Simulation summary

- Hg$_2$CdTe$_3$ (#22), (110) surface plane, film thickness 7.5 Å: r2SCAN density of electronic states g(E) within roughly 0.2 eV on either side of the Fermi level 0.155 states/eV per atom
- Cu$_4$Pt, (001)-oriented slab, approximately 7 Å thick, with Co on the outermost Cu sites: HSE06 density of electronic states g(E) within roughly 0.2 eV on either side of the Fermi level 0.266 states/eV per atom, spin polarisation of the electronic states near the Fermi level -23.70 %, largest on-site spin moment 2.434 μ_B
- Ga$_2$InPtLa (#129), (100) surface plane, film thickness 6.6 Å: r2SCAN density of electronic states g(E) within roughly 0.2 eV on either side of the Fermi level 0.519 states/eV per atom
- InNbTaC (#187), (11$\bar{2}$0) surface plane, film thickness 7.9 Å: PBEsol density of electronic states g(E) within roughly 0.2 eV on either side of the Fermi level 0.725 states/eV per atom
- Nb3Cr (Fm-3m), (110) surface, 6.7 Å film: PBEsol (remark: doubtful) density of electronic states g(E) within roughly 0.2 eV on either side of the Fermi level 1.300 states/eV per atom
- InAgNi$_2$ (#164), (10$\bar{1}$0) surface plane, film thickness 10.2 Å: HSE06 density of electronic states g(E) within roughly 0.2 eV on either side of the Fermi level 0.333 states/eV per atom
- Au$_3$Ge$_2$ (#2), (010) surface plane, film thickness 15.8 Å: PBEsol (remark: doubtful) density of electronic states g(E) within roughly 0.2 eV on either side of the Fermi level 0.407 states/eV per atom
- NiCo$_3$Ir (#160), (11$\bar{2}$0) surface plane, film thickness 3.8 Å: BEEF-vdW density of electronic states g(E) within roughly 0.2 eV on either side of the Fermi level 1.413 states/eV per atom, spin polarisation of the electronic states near the Fermi level -49.67 %, largest on-site spin moment 1.912 μ_B
- Rb2PdPtO4 (Amm2), (010) surface, 4.9 Å film: HSE06 density of electronic states g(E) within roughly 0.2 eV on either side of the Fermi level 0.494 states/eV per atom
- Ni$_6$RhW (#139), (100) surface plane, film thickness 9.1 Å: r2SCAN density of electronic states g(E) within roughly 0.2 eV on either side of the Fermi level 1.082 states/eV per atom, spin polarisation of the electronic states near the Fermi level -37.69 %, largest on-site spin moment 0.676 μ_B
- VMo2C2 (R-3m): r²SCAN+SOC density of electronic states g(E) within roughly 0.2 eV on either side of the Fermi level 0.527 states/eV per atom
- Ta5Mo2 (I4/mmm), (100) surface, 4.8 Å film: r2SCAN (remark: doubtful) density of electronic states g(E) within roughly 0.2 eV on either side of the Fermi level 0.965 states/eV per atom